First-principles data

At the GGA-PBEsol level, AlBGaInP4 (Cm, No. 8) shows a density of 3.785 g/cm³, a mean distance to the nearest neighbour of 2.186 Å, a lattice constant a of 12.50 Å, a lattice constant b of 3.732 Å, a lattice constant c of 6.595 Å and a β of the conventional cell of 99.22 °. At the GGA-PBEsol level, CSi10Sn (C222, No. 21) shows a density of 3.022 g/cm³, a mean distance to the nearest neighbour of 2.197 Å, a lattice constant a of 5.352 Å, a lattice constant b of 15.75 Å, a lattice constant c of 5.363 Å and a mean distance from C to its 4 nearest neighbours of 1.959 Å. According to r²SCAN, ordered Al0.75In0.25N (P-43m, No. 215) has a density of 4.518 g/cm³, a mean distance to the nearest neighbour of 1.938 Å, a lattice constant a of 4.523 Å, a mean distance from Al to its 4 nearest neighbours of 1.913 Å and a mean distance from In to its 4 nearest neighbours of 2.110 Å. At the GGA-PBEsol level, ordered Ba0.5Sr0.5Sb3 (P4/mmm, No. 123) shows a density of 6.882 g/cm³, a mean distance to the nearest neighbour of 3.412 Å, a lattice constant a of 4.826 Å, a lattice constant c of 9.900 Å and a mean distance from Sb to its 12 nearest neighbours of 3.442 Å. According to GGA-PBEsol, ordered Hf0.75Zr0.25Mn2 (P3m1, No. 156) has a density of 10.86 g/cm³, a mean distance to the nearest neighbour of 2.537 Å, a lattice constant a of 4.836 Å, a lattice constant c of 8.046 Å, a mean distance from Zr to its 16 nearest neighbours of 2.886 Å and a mean distance from Hf to its 16 nearest neighbours of 2.881 Å. According to GGA-PBEsol, CCr8N3 (C222, No. 21) has a density of 6.938 g/cm³, a mean distance to the nearest neighbour of 1.891 Å, a lattice constant a of 5.491 Å, a lattice constant b of 7.459 Å, a lattice constant c of 5.494 Å and a mean distance from Cr to its 3 nearest neighbours of 1.925 Å. At the PBE+D3(BJ) level, ordered In0.5Al0.5S0.5Se0.5 (Pm, No. 6) shows a density of 4.162 g/cm³, a mean distance to the nearest neighbour of 2.477 Å, a lattice constant a of 6.568 Å, a lattice constant b of 3.795 Å, a lattice constant c of 16.19 Å and a β of the conventional cell of 90.06 °. At the GGA-PBE level, ordered Al1.5In0.5NAs (P3m1, No. 156) shows a density of 4.331 g/cm³, a mean distance to the nearest neighbour of 2.091 Å, a lattice constant a of 3.687 Å, a lattice constant c of 12.16 Å, a mean distance from Al to its nearest neighbour of 1.984 Å and a mean distance from In to its nearest neighbour of 2.237 Å. At the GGA-PBE level, Al5CoNi2PtRu (Amm2, No. 38) shows a density of 7.841 g/cm³, a mean distance to the nearest neighbour of 2.519 Å, a lattice constant a of 3.045 Å, a lattice constant b of 4.115 Å, a lattice constant c of 20.53 Å and a mean distance from Ni to its 14 nearest neighbours of 2.704 Å. At the r²SCAN level, Pb2GeSiO8 (C2/m) (remark: doubtful) shows a density of 7.958 g/cm³ and a lattice constant a of 9.285 Å. At the GGA-PBE level, C3In6S2Te (Cm, No. 8) shows a density of 5.540 g/cm³, a mean distance to the nearest neighbour of 2.324 Å, a lattice constant a of 6.727 Å, a lattice constant b of 11.67 Å, a lattice constant c of 7.347 Å and a β of the conventional cell of 107.7 °. At the GGA-PBE level, ordered Al1.5Ga0.5BP3 (Pm, No. 6) shows a density of 2.822 g/cm³, a mean distance to the nearest neighbour of 2.161 Å, a lattice constant a of 6.436 Å, a lattice constant b of 3.635 Å, a lattice constant c of 9.011 Å and a β of the conventional cell of 91.52 °. At the r²SCAN level, GePbSn4Te6 (C2/m, No. 12) shows a density of 6.612 g/cm³, a mean distance to the nearest neighbour of 3.112 Å, a lattice constant a of 23.20 Å, a lattice constant b of 4.477 Å, a lattice constant c of 7.796 Å and a β of the conventional cell of 109.4 °. At the GGA-PBEsol level, CoNbRuTi (Imma, No. 74) shows a density of 8.783 g/cm³, a mean distance to the nearest neighbour of 2.643 Å, a lattice constant a of 6.100 Å, a lattice constant b of 6.105 Å, a lattice constant c of 6.108 Å and a mean distance from Ru to its 8 nearest neighbours of 2.643 Å. At the GGA-PBEsol level, ordered ZnSn0.25Ge0.25Si0.5O3 (R3, No. 146) shows a density of 5.897 g/cm³, a mean distance to the nearest neighbour of 1.891 Å, a lattice constant a of 4.958 Å, a lattice constant c of 27.81 Å, a mean distance from Ge to its 6 nearest neighbours of 1.900 Å and a mean distance from Sn to its 6 nearest neighbours of 2.036 Å. At the GGA-PBE level, Cs5AgS3 (P-62m) shows a density of 3.733 g/cm³, a mean distance to the nearest neighbour of 3.092 Å, a lattice constant a of 9.268 Å, a lattice constant c of 5.194 Å and a mean distance from S to its nearest neighbour of 2.559 Å.